Calculated properties

FeAs2(101)/AgLaOS(001) heterojunction | r2SCAN+rVV10 with HSE06 band edges | band offset VBM(FeAs2) − VBM(AgLaOS) -0.15 eV | band offset CBM(FeAs2) − CBM(AgLaOS) -1.22 eV
film of Pd(100) on AcCl3(10-11) | r2SCAN+rVV10 with HSE06 band edges (remark: this method failed a lab check: a barrier's change between two metals on one substrate) | Schottky barrier Φn 2.82 eV | Schottky barrier Φp 3.46 eV